fluorine-on-oxygen substitutional defect in InGaZnO4 (amorphous, 3 K/ps cooling), where the removed O had bonds to Ga (1.88 Å), Zn (2.02 and 2.10 Å) and In (2.29 Å) by HISS (remark: a learned potential made the glass; not checked against measurements; one site in one model) -> Fermi level, counted upwards from the conduction band minimum, at which the ion takes two electrons and parts into a neutral O vacancy and a distant ion (charge +1) 0.63 eV
substitutional F on the O site in amorphous Ga-Zn-O (Ga:Zn = 1:5), O site originally coordinated by Ga (1.87 Å) and three Zn (2.02, 2.03 and 2.12 Å) by DD-PBE0 (remark: a learned potential made the glass; not checked against measurements; one site in one model; includes a lasting rearrangement of the glass) -> Fermi level, counted upwards from the conduction band minimum, at which the ion takes two electrons and parts into a neutral O vacancy and a distant ion (charge +1) 0.22 eV
substitutional F on the O site in amorphous In-Ga-O (In:Ga = 1:2), on a host O site, original nearest neighbours Ga (1.84 Å), Ga (1.88 Å) and In (2.17 Å) by r2SCAN meta-GGA (remark: a learned potential made the glass; not checked against measurements; one site in one model) -> Fermi level, counted upwards from the conduction band minimum, at which the ion takes two electrons and parts into a neutral O vacancy and a distant ion (charge +1) 0.63 eV
F on O's site in amorphous In-Ga-Zn oxide (In:Ga:Zn = 1:1:4), at an O site originally bonded to Zn at 1.91 Å, Zn at 1.95 Å, Zn at 1.96 Å, In at 2.18 Å by HSE06 hybrid DFT (remark: a learned potential made the glass; not checked against measurements; one site in one model) -> Fermi level, counted upwards from the conduction band minimum, at which the ion takes two electrons and parts into a neutral O vacancy and a distant ion (charge +1) 0.69 eV
one F atom replacing one O atom in amorphous In-Ga-Zn oxide (In:Ga:Zn atomic ratio 1:3:2), on a host O site, original nearest neighbours Ga (1.82 Å), Ga (1.88 Å) and Zn (1.94 Å) by DD-PBE0 (remark: a learned potential made the glass; not checked against measurements; one site in one model) -> Fermi level, counted upwards from the conduction band minimum, at which the ion takes two electrons and parts into a neutral O vacancy and a distant ion (charge +1) -0.33 eV